According to PBEsol+DMFT, Au6PdCo2 (space group C2/m) has a largest paramagnetic-state d-shell local moment at long times of 1.879 μ_B and a largest equal-time local magnetic moment of any d shell of 1.968 μ_B.